HSE06 ΔSCF on r2SCAN+rVV10 geometries predicts that a C atom (in C2H3O2; bonded to 3 H and C) of reacted acetic acid (split into C2H3O2 (on Y) and H (on O)) on fluorinated (111)-oriented bixbyite Y2O3 surface with 3.1 μ-F per nm² (coverage 0.52 per nm²) (remark: its lab check passed, but had no case like this; other products may be lower) has a C 1s binding energy (referenced to the vacuum level of the adsorbate-free surface, calibrated to one measured line) of 290.46 eV.
r2SCAN ΔSCF on r2SCAN+rVV10 geometries gives a C atom (bonded to 2 H and 2 C; one of 2 alike) of intact adsorbed BuPO3H2 on clean Cu(111) (coverage 0.67 per nm²) (remark: its lab check passed, but had no case like this) a BE(C 1s) relative to the Fermi edge with single-line experimental calibration of 284.69 eV.
r2SCAN ΔSCF on r2SCAN+rVV10 geometries gives a C atom (bonded to 3 H and C) of intact adsorbed BuPO3H2 on clean Ru(0001) (coverage 0.63 per nm²) (remark: its lab check passed, but had no case like this) a BE(C 1s) relative to the Fermi edge with single-line experimental calibration of 284.29 eV.
HSE06 ΔSCF on r2SCAN+rVV10 geometries gives a C atom (in a molecule with no bond to the surface; bonded to 2 H, O and C; one of 4 alike) of intact adsorbed Si(OEt)4 on α-cristobalite SiO2(101) with 2.4 OSiMe3 and 2.4 OH per nm² (coverage 0.61 per nm²) (remark: its lab check passed, but had no case like this; one of several forms of this termination) a C 1s binding energy (referenced to the vacuum level of the adsorbate-free surface, calibrated to one measured line) of 291.40 eV.
RPBE ΔSCF on r2SCAN+rVV10 geometries predicts that a C atom (bonded to 3 C, and to Mo of the surface) of intact adsorbed Ru(EtCp)2 on bare Mo(110) (coverage 0.89 per nm²) (remark: its lab check passed, but had no case like this; partly dissociated, with a bond stretched by over 18%) has a BE(C 1s) relative to the Fermi edge with single-line experimental calibration of 284.55 eV.
HSE06 ΔSCF on r2SCAN+rVV10 geometries predicts that a C atom (in C12H29N3Ta; bonded to 2 H, N and C; one of 4 alike) of reacted Ta(NtBu)(NEt2)3 (split into C12H29N3Ta (on O and Zr) and C4H10N (on Zr)) on bare monoclinic-phase ZrO2 (-111) substrate (coverage 0.56 per nm²) (remark: its lab check passed, but had no case like this; other products may be lower) has a C 1s binding energy (referenced to the vacuum level of the adsorbate-free surface, calibrated to one measured line) of 291.23 eV.
PBEsol ΔSCF on r2SCAN+rVV10 geometries gives a C atom (in C3H9Si; bonded to 3 H and Si; one of 3 alike) of reacted SiMe3Cl (split into C3H10OSi (with OH from the slab, with no bond to the surface) and Cl (on Ga)) on GaN(10-10) slab with each top Ga terminated by a single OH and each top N by a single H (coverage 1.01 per nm²) (remark: its lab check passed, but had no case like this; other products may be lower) a C 1s binding energy (referenced to the vacuum level of the adsorbate-free surface, calibrated to one measured line) of 288.79 eV.
r2SCAN ΔSCF on r2SCAN+rVV10 geometries gives a C atom (in C8H19N2Ta; bonded to 3 H and C; one of 5 alike) of the adsorbed product of the step O-H* + O-Ta(NtBu)(NEt2)2* → (O)2Ta(NtBu)(NEt2)* + HNEt2 (earlier: Ta(NtBu)(NEt2)3 binds at O-H and loses NEt2 as HNEt2) on amorphous Ta2O5 surface with OH at an areal density of 4.7 nm⁻² (coverage 0.79 per nm²) (remark: its lab check passed, but had no case like this; one small patch, and a learned potential made the glass; the surface is metastable, as it has a lower form; the product may have lower forms) a C 1s binding energy (referenced to the vacuum level of the adsorbate-free surface, calibrated to one measured line) of 289.10 eV.